First-principles data

Sc2S2Te (space group Immm, #71), (010)-oriented surface, slab thickness = 12.6 Å; LDA; electron affinity χ 4.63 eV
ZnTe (space group Pmmn, #59), (010)-oriented surface, slab thickness = 13.2 Å; HSEsol; electron affinity χ 3.22 eV [experimental value: ZnTe (cubic, F-43m): electron affinity = 3.5 eV]
FrNa2P (space group Pmmn, #59), (100)-oriented surface, slab thickness = 5.0 Å; HSE06; electron affinity χ 1.82 eV
ScIn2N3 (space group P3m1, #156), (11-20)-oriented surface, slab thickness = 3.5 Å; AM05; electron affinity χ 2.67 eV
ordered AlP0.2Sb0.8 (space group R3m, #160), (11-20)-oriented surface, slab thickness = 8.5 Å; r2SCAN; electron affinity χ 4.11 eV
ScGeSe (space group P4/nmm, #129), (100)-oriented surface, slab thickness = 7.3 Å; N12; electron affinity χ 4.54 eV
ordered In0.5Ga0.5Cl3, freestanding sheet; r2SCAN; electron affinity χ 3.75 eV
B2CS (space group I-42d), (110) surface, 5.8 Å film; MVS; electron affinity χ 4.04 eV
KNa2VO4 (space group I-42m, #121), (100)-oriented surface, slab thickness = 8.6 Å; vdW-DF-cx; electron affinity χ 2.53 eV
MgAg2GeS4 (space group I-4, #82), (100)-oriented surface, slab thickness = 14.1 Å; LDA; electron affinity χ 5.14 eV
SrThBr6 (space group Pmma, #51), freestanding sheet, 2 layers thick; HSE06+D3(BJ); electron affinity χ 3.63 eV
Ga3AlN2As2 (space group Cm, #8), (010)-oriented surface, slab thickness = 7.1 Å; LDA; electron affinity χ 4.34 eV
ordered In0.2Ga0.8Sb (space group Imm2, #44), (010)-oriented surface, slab thickness = 10.9 Å; PBEsol; electron affinity χ 4.04 eV
SrSnF6 (space group Fm-3m, #225), (001)-oriented surface, slab thickness = 13.1 Å; r2SCAN; electron affinity χ 3.27 eV
PtSe2 (space group R-3m, #166), freestanding sheet, 3 layers thick; r2SCAN+rVV10; electron affinity χ 4.70 eV
ordered CdS0.75Te0.25 (space group R3m, #160), (11-20)-oriented surface, slab thickness = 4.2 Å; HSE06; electron affinity χ 3.38 eV
CdSn4Te5 (space group I4, #79), (110)-oriented surface, slab thickness = 13.9 Å; mTASK; electron affinity χ 3.76 eV
Zn3SSe2 (space group I-4m2, #119), (100)-oriented surface, slab thickness = 7.8 Å; r2SCAN; electron affinity χ 3.50 eV
MgCd2S3 (space group Immm, #71), (010)-oriented surface, slab thickness = 10.7 Å; rev-vdW-DF2; electron affinity χ 4.57 eV
RbO4Br (space group Pnma, #62), (100)-oriented surface, slab thickness = 4.7 Å; N12-SX; electron affinity χ 2.67 eV
chalcopyrite ZnGeN2, (110)-oriented surface, slab thickness = 8.0 Å; HSEsol; electron affinity χ 4.00 eV
ordered Ga0.8Al0.2Sb (space group I-4, #82), (100)-oriented surface, slab thickness = 9.7 Å; WC; electron affinity χ 4.07 eV
NiVO4 (space group C2/m, #12), (001)-oriented surface, slab thickness = 12.0 Å; HSE06 (remark: doubtful); electron affinity χ 6.78 eV
ordered Zr0.75Ti0.25S2, freestanding sheet; HSE06; electron affinity χ 5.36 eV
In2Ga2PSb3 (space group P3m1, #156), (11-20)-oriented surface, slab thickness = 8.7 Å; r2SCAN+D3(BJ)-ATM; electron affinity χ 3.81 eV
SiO2, (10-11) thin film, ~14 Å thick, outermost O replaced by Se; HISS; electron affinity χ 4.17 eV
Mg2ZnO3 (space group Cmmm, #65), (010)-oriented surface, slab thickness = 19.1 Å; PBEsol; electron affinity χ 2.87 eV
CsTlTe (space group P3m1, #156), (11-20)-oriented surface, slab thickness = 7.5 Å; r2SCAN; electron affinity χ 2.08 eV
ZrSe2I2 (space group C2/m, #12), freestanding sheet, 3 layers thick; rVV10; electron affinity χ 4.71 eV
K2CdCl4 (space group C2/m, #12), (100)-oriented surface, slab thickness = 22.9 Å; r2SCAN; electron affinity χ 2.05 eV
Ba2AuP (space group Fm-3m, #225), (110)-oriented surface, slab thickness = 13.8 Å; r2SCAN; electron affinity χ 2.27 eV
Ca2PbBr6, Se substituting for Br (next to 1 Ca and 2 Pb) in a sheet, 1/18 substitution; HSE06; electron affinity χ 6.26 eV